SiH2 adsorption complex on OH-covered amorphous Al2O3, with 7.2 OH groups/nm², coverage 0.90 per nm², intact by r2SCAN+rVV10 (remark: one small patch, and a learned potential made the glass; the surface is metastable, as it has a lower form; at best metastable, as a reacted form is lower in r2SCAN+rVV10; a bond of the surface opens) -> adsorbate charge state from Bader charge analysis (net charge, electron gain negative) 0.10 e, adsorption-induced change in vacuum level, ΔE_vac -0.07 eV
gas-phase reaction Zn(NEtMe)2 → ZnH(NEtMe) + MeN=CHMe by CCSD(T)//PBE0-D3(BJ) (remark: not checked against measurements) -> enthalpy change of the reaction at 298 K 90.0 kJ mol⁻¹
amorphous SiO2 film surface with an areal OH density of 4.1/nm², reaction Ru(dmbd)(CO)3 → Ru(dmbd)(CO)2* + CO (Ru(dmbd)(CO)3 = tricarbonyl(2,3-dimethylbutadiene)ruthenium) at a full inhibitor layer of butylphosphonic acid (bound by BuPO3H2 + OH* → PC4H10O3* + H2O; 3.4 per nm²), less one molecule per cell,, 1.45 nm² cell, gas at 10 Pa by transition-state theory on r2SCAN+rVV10 (remark: not checked against measurements; a spectator ligand has slipped on or left its metal; from a constrained structure, not a true saddle; one patch of a glass that a learned potential made; the constraint may raise the top; the slab has a lower form; the true top may be higher; with estimated vibrations) -> log10(net TOF / s⁻¹) at 150 °C, without competing reactions -26.7, log10(net TOF / s⁻¹) at 250 °C, without competing reactions -21.8, log10(net TOF / s⁻¹) at 350 °C, without competing reactions -18.4
3C-GaP, W_Ga, in its lowest form at each charge by DD-r2SCAN (remark: not checked against measurements) -> trap level Et − Ev (1+/0) 1.11 eV, pressure coefficient of ε(+1/0) − EV -14 meV/GPa, d(EC − ET)/dp, +1/0 level -4 meV/GPa